DFT results

According to RPBE, C-for-Si substitution at the (103)[010] symmetric tilt grain boundary in WSi2 with the C11b structure (1.00 nm² per solute atom) (remark: not checked against measurements; the solute relaxes over 1 Å off that site) has an energy of the solute at its most stable segregation site minus that on a substitutional site in bulk WSi2 of -1.09 eV.